Computed values

Y3PdO6 in #148 was studied in r²SCAN, where its band-gap shift per unit pressure equals -20.8 meV/GPa, its computed hydrostatic deformation potential of the gap (dE_g/dlnV) equals 3.07 eV, its computed change in the smallest direct energy gap per unit volumetric strain equals 3.07 eV, its logarithmic derivative of the magnetic moment with respect to volume equals 0.12 and its bulk modulus of elasticity equals 148 GPa.
La3Ag3Bi4 in #220 was studied in r2SCAN+rVV10, where its band-gap shift per unit pressure equals -2.9 meV/GPa, its computed hydrostatic deformation potential of the gap (dE_g/dlnV) equals 0.19 eV, its computed change in the smallest direct energy gap per unit volumetric strain equals -1.20 eV and its bulk modulus of elasticity equals 65.6 GPa.
Within r2SCAN+rVV10, pyrite-type MgTe2 is found to have a band-gap shift per unit pressure of -50.3 meV/GPa, a computed hydrostatic deformation potential of the gap (dE_g/dlnV) of 2.19 eV, a computed change in the smallest direct energy gap per unit volumetric strain of 2.06 eV and a bulk modulus of elasticity of 43.6 GPa.
Within r2SCAN+rVV10, K2ScP2S7 in P-1 is found to have a band-gap shift per unit pressure of 32.8 meV/GPa, a computed hydrostatic deformation potential of the gap (dE_g/dlnV) of -0.79 eV, a computed change in the smallest direct energy gap per unit volumetric strain of -1.01 eV and a bulk modulus of elasticity of 24.0 GPa.
BaNi(PO4)2 in #12 was studied in r2SCAN+U, where its band-gap shift per unit pressure equals -8.1 meV/GPa, its computed hydrostatic deformation potential of the gap (dE_g/dlnV) equals 0.57 eV and its bulk modulus of elasticity equals 70.2 GPa.
CuGaTeS in I212121 was studied in r²SCAN, where its band-gap shift per unit pressure equals 46.7 meV/GPa, its computed hydrostatic deformation potential of the gap (dE_g/dlnV) equals -3.11 eV, its computed change in the smallest direct energy gap per unit volumetric strain equals -3.11 eV and its bulk modulus of elasticity equals 66.5 GPa.
Within r2SCAN+rVV10, SbAsTe3 in #12 is found to have a band-gap shift per unit pressure of -164 meV/GPa, a computed hydrostatic deformation potential of the gap (dE_g/dlnV) of 3.75 eV, a computed change in the smallest direct energy gap per unit volumetric strain of 0.40 eV and a bulk modulus of elasticity of 22.9 GPa.
Ag2HgSnSe3S in #8 was studied in r2SCAN+rVV10, where its band-gap shift per unit pressure equals 71.4 meV/GPa, its computed hydrostatic deformation potential of the gap (dE_g/dlnV) equals -2.97 eV, its computed change in the smallest direct energy gap per unit volumetric strain equals -2.97 eV and its bulk modulus of elasticity equals 41.6 GPa.
BaBi2O6 in #70 was studied in r²SCAN, where its band-gap shift per unit pressure equals 54.5 meV/GPa, its computed hydrostatic deformation potential of the gap (dE_g/dlnV) equals -4.50 eV, its computed change in the smallest direct energy gap per unit volumetric strain equals -4.50 eV and its bulk modulus of elasticity equals 82.5 GPa.
In the lab, Al2Si2O5(OH)4 (kaolinite, P1) shows a bulk modulus of 47.9 GPa. Within r2SCAN+rVV10, Al2Si2O5(OH)4 in #9 is found to have a band-gap shift per unit pressure of 58.6 meV/GPa, a computed hydrostatic deformation potential of the gap (dE_g/dlnV) of -2.98 eV, a computed change in the smallest direct energy gap per unit volumetric strain of -2.13 eV and a bulk modulus of elasticity of 50.8 GPa.
KAl5S8 in #12 was studied in r²SCAN, where its band-gap shift per unit pressure equals 9.1 meV/GPa, its computed hydrostatic deformation potential of the gap (dE_g/dlnV) equals -0.58 eV, its computed change in the smallest direct energy gap per unit volumetric strain equals 0.19 eV and its bulk modulus of elasticity equals 63.8 GPa.
Zn4O3S in #121 was studied in r²SCAN, where its band-gap shift per unit pressure equals 15.4 meV/GPa, its computed hydrostatic deformation potential of the gap (dE_g/dlnV) equals -1.94 eV, its computed change in the smallest direct energy gap per unit volumetric strain equals -1.94 eV and its bulk modulus of elasticity equals 126 GPa.
EuB2S4 in #14 was studied in r²SCAN, where its band-gap shift per unit pressure equals -31.0 meV/GPa, its computed hydrostatic deformation potential of the gap (dE_g/dlnV) equals 1.56 eV, its computed change in the smallest direct energy gap per unit volumetric strain equals 1.53 eV, its logarithmic derivative of the magnetic moment with respect to volume equals 0.01 and its bulk modulus of elasticity equals 50.2 GPa.
Within r²SCAN, Nd(HF)(BF4)2F in P21/m (remark: 4f levels left out) is found to have a band-gap shift per unit pressure of 108 meV/GPa, a computed hydrostatic deformation potential of the gap (dE_g/dlnV) of -4.74 eV, a computed change in the smallest direct energy gap per unit volumetric strain of -4.74 eV and a bulk modulus of elasticity of 43.9 GPa.
GeF2 in P212121 was studied in r2SCAN+rVV10, where its band-gap shift per unit pressure equals -19.0 meV/GPa, its computed hydrostatic deformation potential of the gap (dE_g/dlnV) equals 0.35 eV, its computed change in the smallest direct energy gap per unit volumetric strain equals 0.48 eV and its bulk modulus of elasticity equals 18.1 GPa.
C12H9CoO4 in #15 was studied in r2SCAN+rVV10, where its band-gap shift per unit pressure equals 29.8 meV/GPa, its computed hydrostatic deformation potential of the gap (dE_g/dlnV) equals -0.53 eV, its computed change in the smallest direct energy gap per unit volumetric strain equals -0.53 eV and its bulk modulus of elasticity equals 17.7 GPa.
YInTeO6 in #163 was studied in r²SCAN, where its band-gap shift per unit pressure equals 43.5 meV/GPa, its computed hydrostatic deformation potential of the gap (dE_g/dlnV) equals -6.14 eV, its computed change in the smallest direct energy gap per unit volumetric strain equals -6.31 eV and its bulk modulus of elasticity equals 141 GPa.
Within r²SCAN, RbCr2PaO8 in #12 is found to have a band-gap shift per unit pressure of -3.4 meV/GPa, a computed hydrostatic deformation potential of the gap (dE_g/dlnV) of 0.08 eV, a computed change in the smallest direct energy gap per unit volumetric strain of -0.03 eV, a logarithmic derivative of the magnetic moment with respect to volume of 0.02 and a bulk modulus of elasticity of 23.2 GPa.
C11H9F2NO2 in #2 was studied in r2SCAN+rVV10, where its band-gap shift per unit pressure equals -77.4 meV/GPa, its computed hydrostatic deformation potential of the gap (dE_g/dlnV) equals 0.93 eV, its computed change in the smallest direct energy gap per unit volumetric strain equals 1.32 eV and its bulk modulus of elasticity equals 12.0 GPa.
Ni2Fe3V(PO4)6 in #146 was studied in r2SCAN+U, where its band-gap shift per unit pressure equals 20.3 meV/GPa, its computed hydrostatic deformation potential of the gap (dE_g/dlnV) equals -2.91 eV, its computed change in the smallest direct energy gap per unit volumetric strain equals -2.84 eV, its logarithmic derivative of the magnetic moment with respect to volume equals 0.03 and its bulk modulus of elasticity equals 143 GPa.
weberite-type Gd3NbO7 in #63 was studied in r²SCAN, where its band-gap shift per unit pressure equals -9.7 meV/GPa, its computed hydrostatic deformation potential of the gap (dE_g/dlnV) equals 1.38 eV, its computed change in the smallest direct energy gap per unit volumetric strain equals 2.23 eV, its logarithmic derivative of the magnetic moment with respect to volume equals 0.02 and its bulk modulus of elasticity equals 142 GPa.
BaSr2MnSe4 in #63 was studied in r2SCAN+rVV10, where its band-gap shift per unit pressure equals -51.5 meV/GPa, its computed hydrostatic deformation potential of the gap (dE_g/dlnV) equals 2.21 eV, its computed change in the smallest direct energy gap per unit volumetric strain equals 2.59 eV, its logarithmic derivative of the magnetic moment with respect to volume equals 0.09 and its bulk modulus of elasticity equals 42.9 GPa.
Within r2SCAN+U, BaSnVF6 in #1 is found to have a band-gap shift per unit pressure of 11.3 meV/GPa, a computed hydrostatic deformation potential of the gap (dE_g/dlnV) of -0.39 eV, a computed change in the smallest direct energy gap per unit volumetric strain of 0.02 eV, a logarithmic derivative of the magnetic moment with respect to volume of 0.01 and a bulk modulus of elasticity of 34.4 GPa.
C10H8O8Zn in C2/c was studied in r2SCAN+rVV10, where its band-gap shift per unit pressure equals -56.4 meV/GPa, its computed hydrostatic deformation potential of the gap (dE_g/dlnV) equals 1.25 eV, its computed change in the smallest direct energy gap per unit volumetric strain equals 1.02 eV and its bulk modulus of elasticity equals 22.1 GPa.